HSE06@PBE run on LiTaO3 (space group R-3c) finished: computed band gap = 5.1 eV; vs experiment: LiTaO3 (R3c): band gap = 4.7 eV
revPBE run on Pt₂Rh (space group P3̄m1, #164), under biaxial strain of +2.25% in the (0001) plane, other dimensions fixed finished: computed band gap = 0.0 eV
revPBE run on L12 AuCu₃ finished: computed band gap = 0.0 eV; vs experiment: band gap = 0 eV (a metal, no gap)
WC run on BaCa₂PbS (space group P4/mmm, #123) finished: computed band gap = 0.0 eV
DFT (PBEsol) run on Si2CSn (space group Pmm2), at 5 GPa finished: computed band gap = 0.0 eV
HSE06@PBE run on CdO₆Zn₅ (space group P3m1, #156), biaxially strained by -1% in the (0001) plane finished: computed band gap = 1.7 eV
r2SCAN meta-GGA run on Na3BN2 (space group P21/c), +1.6% biaxial strain in the (100) plane, other dimensions held finished: computed band gap = 2.1 eV
r2SCANh run on cubic rubidium calcium bromide finished: computed band gap = 5.5 eV
DFT (PBE) run on wurtzite magnesia (space group P6₃mc, #186), under +5.4% shear between [11̄00] and [0001] finished: computed band gap = 3.4 eV; vs experiment: unstrained MgO (rock salt, Fm-3m): band gap = 7.7 eV
r2SCANh run on HfO₆Sr₂Zr (space group P4/m, #83) finished: computed band gap = 4.8 eV
DFT (PBE) run on lithium nitrate (space group R3̄c, #167) finished: computed band gap = 3.1 eV
PBE0@PBE run on α-beryllium chloride finished: computed band gap = 8.6 eV
PBE0@PBE run on AlAs₃Ga₂ (space group I4̄m2, #119) finished: computed band gap = 2.2 eV
HSE06@PBE run on Br₂ITl₃ (space group P6̄m2, #187) finished: computed band gap = 2.2 eV
RPBE run on VOSe (space group Pmn21) finished: computed band gap = 0.0 eV
GW (G0W0 from PBE) run on ordered AlP₀.₅As₀.₅ (space group Pmn2₁, #31), biaxially strained by -0.8% in the (001) plane finished: computed band gap = 2.4 eV
r2SCAN meta-GGA run on HfPtSi₄ (space group Amm2, #38) finished: computed band gap = 0.0 eV
DFT (PBE) run on orthorhombic perovskite potassium niobium oxide finished: computed band gap = 1.8 eV
DFT (PBE) run on Al₄As₂PSb (space group Pmm2, #25), under uniaxial strain of +2.4% in the [100] direction finished: computed band gap = 0.9 eV
HSE06@PBE run on rock salt potassium chloride (space group Fm3̄m, #225) finished: computed band gap = 6.3 eV; vs experiment: band gap = 8.5 eV (rock-salt, approximate)
LDA (VWN) run on MoSeTe (space group P-6m2) finished: computed band gap = 0.6 eV
r2SCAN+D3(BJ)-ATM run on Al₂GaP₃ (space group P3m1, #156) finished: computed band gap = 1.9 eV
r2SCAN meta-GGA run on WMoGeSi3 (space group Amm2), -1.5% uniaxial strain along [010] finished: computed band gap = 0.0 eV
r2SCAN meta-GGA run on Ge₃Si₇Sn₂ (space group Cm, #8), under uniaxial strain of +1.5% in the [001] direction finished: computed band gap = 0.0 eV
GW (G0W0 from PBE) run on rutile MgF2 (space group P42/mnm), +2% biaxial strain in the (001) plane finished: computed band gap = 11.0 eV; vs experiment: unstrained MgF2 (P42/mnm): band gap = 12.2 eV
HSE06@PBE run on AlGa₅P₆ (space group P3m1, #156) finished: computed band gap = 2.1 eV
HSE06@PBE run on hafnium orthosilicate (space group Cmmm, #65), under +1.5% shear between [010] and [100] finished: computed band gap = 3.8 eV; vs experiment: unstrained HfSiO4 (amorphous): band gap = 6.0 eV
LAK run on CdHg3Zn2O6 (space group P3m1) finished: computed band gap = 0.0 eV
HSE06 hybrid DFT run on Al₂AsB₆P₇ (space group P3m1, #156) finished: computed band gap = 0.0 eV
PBE0 run on Ge2SeTe (space group R-3m) finished: computed band gap = 0.9 eV
PBE0 run on orthorhombic BTO, biaxially strained by +2% in the (001) plane finished: computed band gap = 4.3 eV; vs experiment: unstrained BaTiO3 (perovskite, P4mm): band gap = 3.3 eV (approximate)
HSE03 run on MoSe2, sheet, +2.4% uniaxial strain in its plane, at right angles to a shortest lattice vector, other dimensions held finished: computed band gap = 1.7 eV